N2O on fluorinated cubic bixbyite In2O3(111) with F_br at 3.4 nm⁻², coverage 0.56 per nm², intact | r2SCAN+rVV10 | shortest bond from adsorbate O to surface In: 2.54 Å | largest change in N-O bond length on adsorption: 0.013 Å | largest change in N-N bond length on adsorption: -0.007 Å
otherwise bare GaAs(110), reaction H* + H* → H2(g) (recombinative desorption) at two bonded surface atoms (Ga-H and Bi-H), 1.35 nm² cell | transition-state theory on ωB97M-V//r2SCAN+rVV10 (remark: r2SCAN+rVV10 missed its lab check on barriers) | log10 of the rate constant of crossing the barrier in s⁻¹ (400 °C): 6.0 | log10 of the rate constant of crossing the barrier in s⁻¹ (550 °C): 7.3 | log10 of the rate constant of crossing the barrier in s⁻¹ (700 °C): 8.1
second intermediate in the aqueous cleavage of the Ge-O bond of Ge(GeH3)(OH)2-OGeH3 (a cluster model of germanium's native oxide) by HF with H3O⁺, 3 further explicit waters, etchant at 1 mol/L, its parts already together, associative path; at this point: adduct | ωB97M-V/SMD//B3LYP-D4 | Ge-O Wiberg bond order (bond to the leaving group): 0.58 | intrinsic atomic orbital charge on the central Ge: 1.35 e | intrinsic atomic orbital charge on the leaving O: -0.76 e | Ge-F Wiberg bond order (new bond): 0.49
a-InZnO (In:Zn = 1:5), Zn atom (bonded to 4 O; 3.23 Å from the defect) at an O vacancy holding one H (charge +1; as H on metal; the missing O was bonded to 4 Zn; nearest metals Zn at 1.9 Å, Zn at 1.9 Å, Zn at 2.1 Å, Zn at 2.6 Å and Zn at 3.2 Å) | LAK on r2SCAN geometries (remark: such values missed their lab check; a learned potential made the glass) | quadrupole coupling C_Q of ⁶⁷Zn: 17.4 MHz
corundum (aluminum oxide), substitutional Pt on the Al site (Pt_Al), charge -1, spin 1, about C3 symmetry, nucleus: Al with 6 O at 1.84 to 2.01 Å, 2.81 Å from the atom with the most spin, mean of 3 alike | PBEsol on HSE06 geometries | quadrupole coupling eQVzz/h of ²⁷Al: -1.82 MHz | net spin on the atom (in its Voronoi cell): -0.002 electrons
gaseous CH3F, name: fluoromethane | binary-encounter-Bethe (BEB) theory on G0W0 levels//ωB97X-D3(BJ) (remark: not checked against measurements) | total electron-impact ionization cross section at 15 eV: 0.131 Å² | total electron-impact ionization cross section at 20 eV: 0.758 Å² | total electron-impact ionization cross section at 30 eV: 2.10 Å² | total electron-impact ionization cross section at 50 eV: 3.47 Å² | total electron-impact ionization cross section at 70 eV: 3.96 Å² | total electron-impact ionization cross section at 100 eV: 4.10 Å²
cubic indium(III) phosphide (space group F-43m), vacancy-N pair (V_In–N_P), charge -2, spin 1/2, about Cs symmetry, nucleus: P with 3 In at 2.52 to 2.53 Å, 3.99 Å from the atom with the most spin, mean of 2 alike | HSE06 hybrid DFT (remark: the isotropic part lacks core polarization) | isotropic ³¹P hyperfine coupling a: 62.8 MHz | axial ³¹P hyperfine coupling b (A∥ = a + 2b): 6.28 MHz
Br-terminated Si(100)-(2×1) (one Br per dimer atom), In atom (in C2H6In; bonded to 2 C, and to Br of the surface) of reacted InMe3 (split into C2H6BrIn (with Br from the slab, with no bond to the surface) and CH3 (on Si)), coverage 0.85 per nm² | PBEsol ΔSCF on r2SCAN+rVV10 geometries (remark: not checked against measurements; other products may be lower) | core-level In 3d5/2 binding-energy shift (relative to In bonded to 3 C in gaseous InMe3): -0.72 eV
surface reaction RuCl2(CO)3_ads → RuCl(CO)3_ads + Cl_ads on Ru(0001) with 11.8 × 10¹⁴ cm⁻² of preadsorbed Si, 1.02 nm² cell | optB88-vdW//rev-vdW-DF2 (remark: the same calculation in rev-vdW-DF2 missed its lab check on clean surfaces' barriers; the layer has a lower arrangement that the search missed; an earlier saddle may be higher) | energy of the transition state relative to the gas-phase reactant: -3.30 eV | energy of the transition state less that on the clean surface, both relative to the gas: 1.41 eV
gaseous Ti(NHMe)(NMe2)3, name: tris(dimethylamido)(methylamido)titanium | binary-encounter-Bethe (BEB) theory on G0W0 levels//ωB97X-D3(BJ) (remark: not checked against measurements) | peak total electron-impact ionization cross section: 37.4 Å² | electron energy at the peak of the ionization cross section: 73 eV
the reaction Si3H8* → SiH3SiHSiH3* + H* on Si-terminated NbSi2(10-12) precovered with 16.3 F per nm², 1.53 nm² cell | RPBE//rev-vdW-DF2 (remark: the layer has a lower arrangement that the search missed; the surface itself rearranges; counts from the reactant's rearranged layer; may include a further rebuilding of the surface; it binds differently on the clean surface) | energy of the transition state less that on the clean surface, both relative to the gas: 1.78 eV
BCl3 on Ge(111) whose top Ge atoms each carry one H, coverage 0.80 per nm², intact | r2SCAN+rVV10 | deformation energy of the surface: 0.00 eV | deformation energy of the adsorbate: 0.00 eV | interaction energy of the deformed adsorbate and surface: -0.25 eV | nonlocal dispersion term of the adsorption energy: -0.20 eV | zero-point energy change on adsorption: 0.01 eV | highest harmonic wavenumber of the adsorbate: 946 cm-1
Ge–O bond cleavage in GeH3-OH by H2O in the aqueous phase, 3 further explicit waters, in pure water, associative path | ωB97M-V/SMD//B3LYP-D4 (remark: this method missed its lab check; in ωB97M-V/SMD it lies below a neighboring minimum, so is no barrier from that side) | Gibbs energy of the first transition state relative to the separated reactants (Ge-O forms and 2 H transfers, 25 °C): 95.8 kJ/mol
O interstitial in 4:1:1 (In:Ga:Zn) amorphous In-Ga-Zn oxide, at a site where it rests at charge 0 as a peroxide ion, with O bonded to In at 2.15 Å, In at 2.37 Å, and O bonded to In at 2.15 Å, In at 2.28 Å, In at 2.38 Å | r2SCAN meta-GGA (remark: a learned potential made the glass; not checked against measurements, and a related check on crystals missed; the RPA puts such levels lower in energy; one site in one model; includes a lasting rearrangement of the glass) | transition level below conduction band (0/-2): 0.62 eV
Si–C bond cleavage in the low-k organosilicate cluster model Si(OSiH3)2(OH)–CH3 by F⁻ with NH4⁺ in aqueous solution, 3 further explicit waters, etchant at 1 mol/L, its parts already together, direct path with no adduct | r2SCAN-D4/SMD//B3LYP-D4 (remark: this method missed its lab check; the change with temperature is unreliable) | log10 of the Eyring rate per bond in s⁻¹ (80 °C, 1 mol/L of preassociated etchant): -13.0
monoclinic ZrO2 (space group P21/c), Ga on Zr's site next to a vacancy of O, in its lowest form at each charge | HSE06 hybrid DFT (remark: not checked against measurements) | relaxation volume (charge -1, Fermi level at the valence band top): -1.3 Å³ | relaxation volume (charge -1, Fermi level at the conduction band bottom): -0.8 Å³ | slope of the formation energy with tensile biaxial strain in the (001) plane (charge -1, Fermi level at the valence band top): 49 meV/% | slope of the formation energy with tensile strain under uniaxial stress along [100] (charge -1, Fermi level at the valence band top): -19 meV/%
a-InGaO (In:Ga = 1:5), Ga atom (neighbours O at 1.84, 1.87 and 1.87 Å; H at 1.54 Å; nearest metal Ga at 3.13 Å; 1.54 Å from the defect) at an O vacancy holding two H (charge 0; as two H on metals; the missing O was bonded to 1 In and 2 Ga; nearest metals Ga at 2.0 Å, In at 2.0 Å, Ga at 2.4 Å, Ga at 3.0 Å and Ga at 3.2 Å) | r2SCAN ΔSCF (remark: not checked against measurements; a learned potential made the glass) | core-level Ga 2p binding-energy shift (relative to its element's mean in the defect-free film): 0.12 eV
gaseous Hf(NMe2)3(OAc)⁺, doublet, cation of: (acetato)tris(dimethylamido)hafnium | ωB97X-D3(BJ) | shortest Hf-N distance (center to ligand): 1.990 Å | longest Hf-N distance (center to ligand): 2.260 Å | shortest Hf-O distance (center to ligand): 2.184 Å | longest Hf-O distance (center to ligand): 2.190 Å | smallest N-Hf-N angle: 95 degrees | largest N-Hf-N angle: 116 degrees
α-cristobalite SiO2(101) with 4.9 single silanols per nm², band of the bend of OH bonded to Si (mixed with the Si-O stretch of OH bonded to Si; motion of the slab's own bonds; 2 modes per cell) at the reacting site before the step O-H* + SiMe3(OMe) → O-SiMe2(OMe)* + CH4, 1.6 nm² cell | rev-vdW-DF2 (remark: such values missed their lab check in r2SCAN+rVV10) | harmonic wavenumber (intensity-weighted mean): 977 cm-1
a-InGaZnO (In:Ga:Zn = 5:1:3), O atom (bonded to 1 Ga and 2 Zn; 1.67 Å from the defect) at interstitial H (charge -1; as a hydroxyl; nearest metals Zn at 2.3 Å, Zn at 2.4 Å, In at 2.5 Å, Zn at 2.7 Å and Ga at 2.8 Å) | r2SCAN meta-GGA (remark: such values missed their lab check; a learned potential made the glass; the structure isn't a minimum in HSE06; it may ionize in a larger cell; metals trap two of the electrons, and in HSE06 such forms are almost never as stable as charge +1; includes a lasting rearrangement of the glass) | quadrupole coupling C_Q of ¹⁷O: 3.68 MHz | field-gradient asymmetry η: 0.45
product adduct in the gas-phase ligand-exchange reaction of Ta(CH3O)5 with Al(CH3)3 to give Ta(CH3O)4(CH3) and Al(CH3O)(CH3)2, singlet | PBE0-D3(BJ)//ωB97X-D3(BJ) (remark: not checked against measurements) | enthalpy at 298 K relative to the separated reactants: -178.7 kJ/mol
gas-phase ligand exchange Ni(CH2CHCH2)Cp + Al(C2H5)3 → Ni(C2H5)Cp + Al(CH2CHCH2)(C2H5)2 | CCSD(T)//ωB97X-D3(BJ) (remark: not checked against measurements; a large T1 diagnostic) | reaction enthalpy at 298 K: 93.6 kJ/mol
dissociation of adsorbed N(CH3)2 into adsorbed CH3NCH2 and H on the N-covered, Si-terminated Mo3Si(110) surface (14.8 N nm⁻²), 1.35 nm² cell | harmonic transition-state theory on r2SCAN+rVV10//rev-vdW-DF2 (remark: the same calculation in rev-vdW-DF2 missed its lab check on clean surfaces' barriers; the surface itself rearranges; the layer rearranges into a lower form than its reference; the layer has a lower arrangement that the search missed; counts from the reactant's rearranged layer; may include a further rebuilding of the surface) | log10 of the forward rate constant in s⁻¹ (200 °C): 0.6 | log10 of the forward rate constant in s⁻¹ (300 °C): 2.7 | log10 of the forward rate constant in s⁻¹ (400 °C): 4.2
complex of one oxygen vacancy and 2 fluorine atoms near the a-HfO2/a-InGaZnO4 interface, 5.7 Å into the amorphous HfO2 from interface 1 | r2SCAN meta-GGA (remark: one site in one model; a lower structure may be missing; not checked against measurements) | binding energy (positive if bound) relative to 2 free F atoms (Fermi level at mid-gap of amorphous InGaZnO4): 7.08 eV | binding energy (positive if bound) relative to 2 free F atoms (Fermi level at the CBM of amorphous InGaZnO4): 8.59 eV